Q: What does r²SCAN give for a phosphorus-on-oxygen substitution (P_O) in B4 ZnO (net magnetization 1 μB (q = 0), 0 μB (q = -1)) (remark: such energies were too low in their lab check)?
A: The vertical excitation energy from the defect level to the CBM, initial charge state -1 is 0.77 eV and the vertical optical emission energy, defect to valence band, charge -1 before capture is 0.49 eV.

Task: estimate the GGA-PBEsol result for a single Ti adatom on W(110) under 3% of biaxial compression (remark: not checked against measurements).
Answer: hopping barrier along the easiest diffusion direction 0.454 eV